Computed values

RbMgBiCl₆ (P312, no. 149); DFT (r2SCAN); formation energy per atom -1.8 eV/atom